formation of AsH₂Br and AlBr(OH)₂(H₂O) from Br₂ and Al(OH)₂(AsH₂)(H₂O) in aqueous solution, undissociated solutes at 1 mol L⁻¹ in pure water, no explicit solvent molecules by DLPNO-CCSD(T)/CBS//B3LYP-D4 plus ωB97M-V/SMD solvation (remark: checked against only a few measurements) -> reaction free energy at 25 °C -263.1 kJ mol⁻¹
Si₀.₅Ge₀.₅(100)-(2×1):F (one F per dimer atom), etch step (*Si)GeF3 + HF(g) → *SiH + GeF4(g) (HF breaking the last Ge-Si back bond; once the site has reacted with 2 F2), at the Ge that starts bonded to F at 1.70, F at 1.76, F at 1.76, F at 2.27 and Si at 2.37 Å, whose 2.37 Å bond breaks, 1.22 nm² cell by r2SCAN+rVV10 (remark: may include the relief of strain in an etched pit; one random arrangement of the alloy; other bonds change too) -> outward surface dipole change per cell from before to after the step, with any gas-phase product removed 0.20 e Å
Ge(100)-2×1 fully covered by Cl-Ge-Ge-Cl dimers, recoil ejection of Ge from the surface, Ge pushed directly away from the surface along its normal, 4 Ge-Ge bonds holding it, 3.28 Å beneath the uppermost atom, 1.28 nm² cell at 0 K by RPBE on r2SCAN geometries (remark: the same calculation in r2SCAN missed its lab check on differences between elements' cohesive energies) -> frozen-geometry removal energy E_rem of neutral Ge 6.02 eV
amorphous In-Zn oxide (In:Zn = 1:3), Zn atom (bonded to 4 O; 3.64 Å from the defect) at an O vacancy with one H 3.7 Å away (charge -1; as H on metal; the missing O was bonded to 4 Zn; the metals nearest to the vacant site are Zn at 1.3 Å, Zn at 1.7 Å, Zn at 1.7 Å, Zn at 2.8 Å and In at 3.3 Å) by r²SCAN (remark: not checked against measurements; a learned potential made the glass; it may ionize in a larger cell; metals trap two of the electrons, and in HSE06 such forms are almost never as stable as charge +1; includes a lasting rearrangement of the glass; without the cell's charged background, about 0.2 eV higher per unit of positive charge; with the core hole its sign may differ) -> initial-state zinc 1s core-electron binding energy minus its mean value in the film without defects 0.18 eV, Zn 1s BE shift (initial state only, same atom, defective minus pristine) -0.13 eV
vacant Ge site near the boundary between SiO₂ and a Ge(001) substrate, site with 4 bonded Ge neighbours, 2.0 Å into Ge from interface 1 by r²SCAN (remark: one site in one model; shallow levels aren't counted) -> charge state of lowest formation energy over the whole Ge band gap -2 e
amorphous In-Ga-Zn-O (In:Ga:Zn = 2:3:1), O atom (bonded to 3 In and 1 Zn; 2.97 Å from the defect) at an O vacancy holding one H (charge -1; as H on metal; the missing O was bonded to 3 In; nearest metals In at 1.8 Å, In at 2.3 Å, In at 2.5 Å, Zn at 2.9 Å and Ga at 3.0 Å) by LAK on r2SCAN geometries (remark: such values missed their lab check; a learned potential made the glass; metals trap two of the electrons, and in HSE06 such forms are almost never as stable as charge +1) -> ¹⁷O quadrupolar coupling constant C_Q -2.89 MHz
HCOOH* → HCOO* + H* on Ru(0001) precovered with 5.9 Cl/nm², supercell area of 1.02 nm² by harmonic transition-state theory on r2SCAN+rVV10//rev-vdW-DF2 (remark: the same calculation in rev-vdW-DF2 missed its lab check on clean surfaces' barriers) -> 200 °C forward rate constant, log10(k/s⁻¹) 10.0, 300 °C forward rate constant, log10(k/s⁻¹) 10.5, 400 °C forward rate constant, log10(k/s⁻¹) 10.9, log₁₀(k_−1/s⁻¹), reverse step, per site with θ = 1 for each reacting adsorbate, T = 300 °C 3.5
ordered GeSe₀.₇₅S₀.₂₅ (space group P1̄), N interstitial, ordered phase of the alloy by r2SCAN+rVV10 -> r_min(N–Ge), charge state q = -1 1.79 Å, r_min(N–Ge), charge state q = -3 1.85 Å
gaseous TiCp2Cl, name: chlorobis(cyclopentadienyl)titanium by binary-encounter-Bethe (BEB) theory on G0W0 levels//ωB97X-D3(BJ) (remark: not checked against measurements) -> Maxwellian-averaged ionization rate coefficient at an electron temperature of 2 eV 1.4e-15 m³/s, Maxwellian-averaged ionization rate coefficient at an electron temperature of 3 eV 9.1e-15 m³/s, Maxwellian-averaged ionization rate coefficient at an electron temperature of 5 eV 5.1e-14 m³/s, Maxwellian-averaged ionization rate coefficient at an electron temperature of 10 eV 2.4e-13 m³/s
reaction Zr(N(CH3)2)3Cp(g) + 2 SiCl4(g) + 5 H2(g) → ZrSi2(s) + 3 CH3NCH2(g) + 5/2 C2H4(g) + 8 HCl(g) by rev-vdW-DF2 (remark: this method missed its lab check, putting depositions too far uphill) -> electronic energy of reaction 9.93 eV, Gibbs free energy of reaction at 200 °C and 1 bar partial pressure of each gas 5.36 eV, Gibbs free energy of reaction at 300 °C and 1 bar partial pressure of each gas 4.44 eV, Gibbs free energy of reaction at 400 °C and 1 bar partial pressure of each gas 3.53 eV
amorphous In₂O₃ network, reaction In-O + H2S → In-SH + H-O of one molecule with one In-O bond, one typical site: 2.1 Å bond, attacked In with 5 O neighbors, leaving O with 4 In neighbors, angles to the bond 99°, 106° and 126° by r2SCAN+rVV10 (remark: barely checked against measurements; a learned potential made the glass; other bonds change too; probably about 0.2 eV too low, to judge by coupled cluster on molecules; the search is unsure in glasses with a metal; includes a lasting rearrangement of the glass) -> transition-state energy relative to the gas-phase molecule and pristine glass 3.87 eV
amorphous In-Ga-Zn-O (In:Ga:Zn = 2:1:1), O atom (neighbours Ga at 1.89 Å (which has 5 O), In at 2.14 Å (6 O), In at 2.18 Å (6 O), In at 2.48 Å (6 O)), pristine structure from quench run 8, 1 eV line broadening, absolute energy scale set by the measured peak of ZnO by r2SCAN with half a core hole (remark: such values missed their lab check; a learned potential made the glass) -> photon energy at which the O K-edge absorption cross section first reaches 0.25 Mb 531.88 eV, O K-edge XAS centroid (528–548 eV) 538.63 eV, X-ray absorption peak energy Ep (O K edge, 1st of 3 peaks) 533.9 eV, O K-edge absorption peak energy (2nd of 3 peaks) 536.4 eV, hν at O K-edge XAS peak 3 of 3 539.0 eV
the gas-phase protolysis WH2Cp2 + H2O2 → WH(OOH)Cp2 + H2 by ωB97M-V//ωB97X-D3(BJ) -> Eckart tunneling correction factor for the highest transition state at 100 °C 1.7, Eckart tunneling correction factor for the highest transition state at 200 °C 1.4, Eckart tunneling correction factor for the highest transition state at 300 °C 1.2, Eckart tunneling correction factor for the highest transition state at 400 °C 1.2
3C-silicon carbide, complex of a C-on-Si antisite and O substituting for C, 3C polytype, charge +1, spin 1/2, about C3v symmetry, nucleus: C with 4 Si at 1.87 to 1.89 Å, 3.55 Å from the atom with the most spin, mean of 3 alike by HSE06 -> ¹³C hyperfine tensor eigenvalue with the smallest absolute value 6.93 MHz, principal ¹³C hyperfine coupling constant of intermediate magnitude 7.02 MHz, ¹³C hyperfine principal value Azz (largest in magnitude) 7.62 MHz, core contribution to A_iso(¹³C) 0.33 MHz
amorphous In-Ga-Zn-O (In:Ga:Zn = 2:1:2), O atom (of a hydroxyl; neighbours In at 2.12 Å (which has 6 O), In at 2.17 Å (5 O); H at 0.970 Å; 0.97 Å from the defect) at interstitial H (charge -1; as a hydroxyl; nearest metals In at 2.6 Å, In at 2.6 Å, Zn at 2.8 Å, In at 2.9 Å and Zn at 3.1 Å) by LAK on r2SCAN geometries (remark: such values missed their lab check; a learned potential made the glass; it may ionize in a larger cell; metals trap two of the electrons, and in HSE06 such forms are almost never as stable as charge +1) -> ¹⁷O quadrupolar coupling constant C_Q -6.88 MHz, electric-field-gradient (EFG) asymmetry η 0.55
monoclinic zirconia, complex of La substituting for Zr and Sc substituting for Zr, charge -1, spin 1/2, about C1 symmetry, nucleus: O with 1 O at 2.12 Å, 3 Zr at 2.18 to 2.21 Å and 1 Sc at 2.66 Å, 2.12 Å from the atom with the most spin by HSE06 (remark: this charge is never the stable one) -> isotropic part of the ¹⁷O hyperfine tensor -77.3 MHz, ¹⁷O anisotropic HFCC A_aniso (A∥ = A_iso + 2A_aniso) -76.6 MHz, nuclear quadrupole coupling constant of ¹⁷O -7.07 MHz, EFG asymmetry (Vxx − Vyy)/Vzz 0.13, net unpaired spin inside the atomic Voronoi polyhedron 0.471 electrons, spin-up minus spin-down s occupation in the atom's PAW sphere 0.012 electrons
zinc-blende AlAs (space group F-43m), interstitial He, in the lowest form on its migration path by r²SCAN (remark: not checked against measurements) -> isotropic elastic dipole in charge state 0 (positive for lattice expansion) 1.9 eV
amorphous In-Ga-Zn-O (In:Ga:Zn = 3:2:1), O atom (bonded to 2 In and 1 Ga; 2.69 Å from the defect) at an O vacancy holding one H (charge +1; as H on metal; the missing O was bonded to 3 In; nearest metals In at 2.0 Å, In at 2.5 Å, In at 3.2 Å, In at 3.3 Å and Ga at 3.5 Å) by LAK on r2SCAN geometries (remark: such values missed their lab check; a learned potential made the glass) -> ¹⁷O quadrupolar coupling constant C_Q 4.52 MHz
Q³ α-cristobalite SiO₂(101) surface (4.9 SiOH nm⁻²), band of the Si-O stretch of O bonded to Hf and Si (mixed with the antisymmetric Hf-O stretch of O bonded to Hf and Si; the lower in wavenumber of 2 such; one mode per cell) at the reacting site after the step Hf-O-H* + SiMe3(NMe2) → Hf-O-SiMe3* + HNMe2 (earlier: HfCl4 binds at O-H and loses Cl as HCl, then H2O replaces the grafted group's Cl with OH, releasing HCl (three times)), 1.6 nm² surface cell by rev-vdW-DF2 (remark: not checked against measurements; another conformer than in r2SCAN+rVV10; the product may have lower forms) -> integrated IR absorption intensity per cell, polarised along the surface normal 150 km/mol
clean (1̄11)-oriented monoclinic HfO₂ surface, C atom (bonded to 3 H and C; 2.1 Å above the adsorbate-free surface's top heavy atom; one of 2 alike) of intact adsorbed SiH3(NiPr2), surface coverage 0.76 nm⁻² by PBEsol ΔSCF on r2SCAN+rVV10 geometries (remark: not checked against measurements; at best metastable, as a reacted form is lower) -> BE(C 1s) − BE(C 1s, C bonded to 3 H and C in SiH₃(NiPr₂) gas) -0.38 eV
wurtzite aluminum nitride, complex of Hf substituting for Al and Hf substituting for Al, charge -2, atom: Hf with 5 N at 2.04 to 2.86 Å, part of the defect by r²SCAN -> ground-state q_Bader(Hf) 1.38 e
copper (100) surface with a quarter of its top-layer atoms replaced by bismuth by PBEsol (remark: the added element's arrangement is assumed) -> E_vac − EF 4.13 eV
tetragonal (P42/nmc) ZrO2 with Al on 12.5% of the cation sites and compensating vacancies on 3.12% of the O sites, clamped to the polar phase's (111) plane at -2% biaxial strain, in its own lowest orientation, one quasi-random Zr28Al4O62 cell by r2SCAN+rVV10 (remark: the tetragonal cell is distorted, and is tetragonal only on average) -> average volume per cation 32.88 Å³, σ∥ (mean in-plane stress, tensile positive) -2.0 GPa
ordered Mg₀.₁₂₅Zn₀.₈₇₅Se (space group F4̄3m), Si interstitial, ordered phase of the alloy by DD-RSH-CAM (remark: a lower state may be missing; a charge may not be stable; this method missed its lab check) -> (0/-) charge transition level above the VBM 2.94 eV, (0/-) charge transition level below the CBM 0.27 eV, (-/2-) charge transition level above the VBM 2.98 eV, (-/2-) charge transition level below the CBM 0.22 eV
bare rutile GeO2(110), reaction Ge(acac)* + Hacac(g) → Ge(acac)2* + H* (on O) at a top Ge atom (originally bonded to 5 O), 1.43 nm² cell by r2SCAN+rVV10 (remark: not checked against measurements; a state may be metastable; sensitive to the slab's thickness) -> reaction energy for uptake of the ligand 0.10 eV
MoSi₂ (molybdenum disilicide) (space group I4/mmm), Hf substituting for Mo by r²SCAN (remark: not checked against measurements; may not be converged with the cell's size) -> defect formation energy of dissolved Hf, chemical potentials fixed by bulk Hf and bulk Mo 1.26 eV
amorphous In-Zn oxide (In:Zn = 1:1), O vacancy holding one H (charge +1) by r²SCAN (remark: not checked against measurements; a learned potential made the glass; with the core hole its sign may differ; some sites aren't minima in HSE06; some sites include a lasting rearrangement of the glass) -> 1σ scatter in the initial-state O 1s XPS binding-energy shift among 21 sites, each averaged over the O within 4 Å of the defect, relative to the same atoms without it 0.07 eV
InGaZnO₄ (IGZO) (space group P2/m), complex of Li substituting for Zn and N substituting for O, with an ordered cation distribution, O site with local environment 2 Ga + 2 Zn, mean neighbour distance 2.03 Å, net spin moment 2 μB when the charge is +2 and 1 μB when it is +1, in a metastable geometry when it is +1 by r2SCAN + one-dimensional multiphonon theory with HSE06 coupling (remark: one charge is never the lowest (negative U); from an extrapolated curve; other routes probably dominate; such values missed their lab check badly, and real capture can be far faster) -> direct MPE hole capture cross section at 300 K (initial charge +1) 5.7e-23 cm²
rutile (titanium dioxide), Rh substituting for Ti, total spin moment of 1 μB in the 0 charge state and 0 μB in the -1 charge state by HSE06 (remark: depends on the cell's size; the host also self-traps holes; such energies were too low in their lab check) -> vertical PL energy, valence band hole captured by the defect at q = -1 0.52 eV, vertical photoionization energy for hole emission from charge state 0 1.91 eV
single In adatom at a type-A step edge (square microfacet) of Re(0001) by RPBE (remark: the same calculation in r2SCAN+rVV10 missed its lab check on metal adatoms) -> adsorption energy at the step foot, relative to the free atom (negative = bound) -3.053 eV
a-InZnO (In:Zn = 2:1), In atom (bonded to 5 O and 1 H; to 6 O without the defect; 1.85 Å from the defect) at an O vacancy with one H 4.4 Å away (charge -1; as H on metal; the missing O was bonded to 2 In and 2 Zn; the metals nearest to the vacant site are In at 1.8 Å, In at 2.0 Å, Zn at 2.2 Å, Zn at 3.2 Å and In at 3.5 Å) by r²SCAN (remark: such values missed their lab check, which had only other elements; a learned potential made the glass; the structure isn't a minimum in HSE06; it may ionize in a larger cell; metals trap two of the electrons, and in HSE06 such forms are almost never as stable as charge +1) -> C_Q (e²qQ/h) of ¹¹⁵In 158 MHz, electric-field-gradient (EFG) asymmetry η 0.79
tin-doped 2H-MoTe₂ (P63/mmc) at a doping level of 5.4×10²⁰ atoms/cm³ (4.17% Mo-site substitution), layered bulk crystal, periodic neutral dopants, pristine r2SCAN+rVV10 cell, no SOC by r2SCAN on r2SCAN+rVV10 geometries (remark: not checked against measurements) -> VBM energy of the doped crystal relative to the pristine VBM, after alignment at the host cores -0.112 eV, spectral weight retained by the valence band edge 72 %, Sn-projected weight of the valence-band edge 2.2 %, valence band edge spin splitting (minority minus majority) 0.044 eV, host-core-aligned shift of the conduction band minimum (CBM) with doping 0.039 eV, Bloch character retained by the conduction band edge 66 %